DFT results

crystal & symmetry & case & functional & remark & result \\
\hline
a-SiC:H (42 at.% H, Si₄₀C₄₄H₆₀) & - & reaction Si-H + HBr → Si-Br + H2 of one molecule with one Si-H bond, for a single site chosen for its low-energy product, bond length 1.49 Å, the Si under attack bound to 1 H and 3 C and the departing H to 1 Si & r2SCAN+rVV10 & the glass is a bond-switching model & zero-point energy correction to the pre-reaction complex energy (relative to the free gas and the empty glass) 0.04 eV; ΔZPE‡ relative to the separated gas molecule and glass host 0.01 eV; zero-point energy correction to the energy of reaction (from the gas-phase molecule and the empty glass, with the by-product released as free gas) -0.09 eV \\
amorphous In-Ga-Zn oxide (In:Ga:Zn = 1:3:6) & - & O atom (bonded to 1 Ga and 2 Zn at 1.85 to 1.97 Å) (the higher in coupling of 2 such), defect-free, quenched sample 6 & r2SCAN meta-GGA & such values missed their lab check; a learned potential made the glass & ¹⁷O quadrupolar coupling constant C_Q 4.37 MHz; η (EFG) 0.20 \\
a-In–Ga–Zn–O with cation ratio In:Ga:Zn = 4:1:1 & - & In atom (with a share of the trapped electrons; neighbours O at 2.13, 2.17, 2.22, 2.32 and 2.41 Å; nearest metal In at 2.89 Å; 2.69 Å from the defect) at interstitial H (charge -1; as a hydroxyl; nearest metals In at 2.6 Å, In at 2.7 Å, In at 2.7 Å, In at 2.7 Å and In at 2.7 Å) & r2SCAN ΔSCF & not checked against measurements; a learned potential made the glass; the structure isn't a minimum in HSE06; it may ionize in a larger cell; metals trap two of the electrons, and in HSE06 such forms are almost never as stable as charge +1; without the cell's charged background, about 0.2 eV higher per unit of positive charge & In 3d core-level shift (CLS) from the mean In binding energy in the pristine film -0.14 eV \\
non-crystalline In-Zn oxide of metal composition In:Zn = 1:3 & - & O atom (bonded to 2 In and 2 Zn; 2.66 Å from the defect) at an O vacancy with one H 3.4 Å away (charge -1; as H on metal; the missing O was bonded to 4 Zn; the metals nearest to the vacant site are In at 1.8 Å, Zn at 1.9 Å, Zn at 1.9 Å, Zn at 2.7 Å and Zn at 3.1 Å) & LAK on r2SCAN geometries & such values missed their lab check; a learned potential made the glass; it may ionize in a larger cell; metals trap two of the electrons, and in HSE06 such forms are almost never as stable as charge +1; the sign means little, as η is near 1 & ¹⁷O quadrupolar coupling constant C_Q 2.12 MHz \\
AlN(101̄0) with OH on every surface Al and H on every surface N, one per atom & - & reaction O-H* + Si2Cl6 → O-Si(SiCl3)Cl2* + HCl (first ligand exchange; SiCl3 = trichlorosilyl), 0.93 nm² surface cell & ωB97M-V//r2SCAN+rVV10 & not checked against measurements & adsorption energy before reaction, E(adsorbed) − E(separated) -0.77 eV; energy of the separated products relative to the separated reactants -0.94 eV; reaction energy ΔE, separated reactants → separated products, at the most favorable site found -1.09 eV; reaction energy from separated reactants to adsorbed products, before desorption -1.03 eV; desorption energy of the volatile product 0.09 eV \\
initially bare Al(100), after adsorbing 0.8 N per nm² & - & 1.27 nm² cell & r2SCAN+rVV10 & a rebuilt layer, which a real surface needn't reach; from a provisional projection & back-bond strength as mean ICOHP before modification, Al–Al bonds that stay intact at surface Al bonding to 1 added N -1.78 eV; mean ICOHP per intact Al–Al back bond in the modified surface, surface Al carrying 1 added N -1.55 eV \\
monoclinic HfO2 & P21/c & C on O's site next to Nb on Hf's site, charge +2, spin 1/2, on the O site with 3 Hf at a mean 2.08 Å, about C1 symmetry, nucleus: C with 1 O at 1.40 Å, 1 Nb at 2.02 Å and 1 Hf at 2.30 Å, part of the defect and with the most spin & r2SCAN on HSE06 geometries & - & atomic spin population (Voronoi partitioning) 0.636 electrons \\
α-cristobalite SiO₂(101) surface with 4.9 single silanol groups per nm² & - & band of the rock of CH3 bonded to N (mixed with the antisymmetric deformation of CH3 bonded to N; the highest in wavenumber of 3 such; 3 modes per cell) at the reacting site after the step Mg-O-H* + Hf(NMe2)4 → Mg-O-Hf(NMe2)3* + HNMe2 (earlier: MgCp2 binds at O-H and loses Cp as CpH, then H2O replaces the grafted group's Cp with OH, releasing CpH), cell area 1.6 nm² & DFT (PBEsol) & not checked against measurements; the product may have lower forms & out-of-plane IR intensity per cell 23 km/mol \\